DFT results

[the RPA on two polymorphs (on r2SCAN's orbitals)] ilmenite-type LiNbO3 (space group R-3): energy above the other structure by the RPA = 38 meV per atom
[the RPA on two polymorphs (on r2SCAN's orbitals)] C2NbTa (space group R-3m, no. 166): energy above the other structure by the RPA = 12 meV per atom
[the RPA on two polymorphs (on r2SCAN's orbitals)] theta-Al2Cu (space group I4/mcm, no. 140): energy above the other structure by the RPA = 31 meV per atom